Simulation summary

| formula | symmetry | case | theory | result |
|---|---|---|---|---|
| IrHf2NbO8 | Cmm2 | +2.4% uniaxial strain along [100], other dimensions held | PET-OMat-S (machine-learned potential) | energy relative to the unstrained cell 8.966 meV/atom; uniaxial stress, positive in tension 9.320 GPa |
| LaScSi2O7 | C2 | +2.4% biaxial strain in the (010) plane, other dimensions held | PET-MAD-S 1.6+D3(BJ) (machine-learned potential) | energy relative to the unstrained cell 15.22 meV/atom; mean in-plane stress, positive in tension 7.699 GPa |
| zincblende SiGe | - | -1% biaxial strain in the (001) plane | MACE-MPA-0 (machine-learned potential) | energy relative to the unstrained cell 1.610 meV/atom; mean in-plane stress, positive in tension -1.194 GPa |
| Hf4Zr4C3N5 | Cm | +3.6% shear strain between [100] and [010] | PET-MAD-S 1.6 (machine-learned potential) | energy relative to the unstrained cell 9.298 meV/atom; shear stress 6.789 GPa |
| ScGa3N4 | Pm-3m | +1.5% biaxial strain in the (110) plane, other dimensions held | PBEsol | energy relative to the unstrained cell 6.972 meV/atom; mean in-plane stress, positive in tension 7.484 GPa |
| NbMo2CN2 | P-6m2 | +1% biaxial strain in the (11-20) plane | PET-OMat-S (machine-learned potential) | energy relative to the unstrained cell 4.889 meV/atom; mean in-plane stress, positive in tension 7.249 GPa |
| Ni8GeSi3 | Pm | -2.4% uniaxial strain along [001] | PET-OMAD-S (machine-learned potential) | energy relative to the unstrained cell 4.773 meV/atom; uniaxial stress, positive in tension -5.942 GPa |
| Ti2Ru3Al3 | P-4m2 | +0.8% biaxial strain in the (100) plane | PET-OMat-S (machine-learned potential) | energy relative to the unstrained cell 0.704 meV/atom; mean in-plane stress, positive in tension 0.943 GPa |
| BiSbSeTe2 | - | freestanding sheet, +1% biaxial strain in its plane | RPBE | energy relative to the unstrained cell 1.413 meV/atom; mean in-plane stress, positive in tension 0.705 N/m |
| cinnabar-phase CdTe | - | +0.75% biaxial strain in the (0001) plane | MACE-MPA-0 (machine-learned potential) | energy relative to the unstrained cell 0.574 meV/atom; mean in-plane stress, positive in tension 0.377 GPa |
| Sr2BiTaO6 | Amm2 | -2% biaxial strain in the (010) plane | WC | energy relative to the unstrained cell 3.723 meV/atom; mean in-plane stress, positive in tension -1.775 GPa |
| gamma-Nb4N3 | I4/mmm | -1.2% biaxial strain in the (001) plane | PET-OMat-S (machine-learned potential) | energy relative to the unstrained cell 7.254 meV/atom; mean in-plane stress, positive in tension -8.168 GPa |